Simulation summary

a (100)-oriented HfZr3BN3 surface [Pm-3m] was studied in PET-MAD, where its ΔE_ads of undissociated H2O (relaxed and computed with an ML potential) equals -0.74 eV.